DFT results

PBEsol gives Hf on Zn's site in wurtzite ZnO (space group P63mc) (charge +2) a minimum principal value of the onsite force-constant tensor Φii of the hafnium atom of 27.2 eV/Å², a Hf self-force constant in the principal direction of intermediate stiffness of 32.8 eV/Å² and a largest eigenvalue of the on-site force-constant matrix of Hf of 32.8 eV/Å².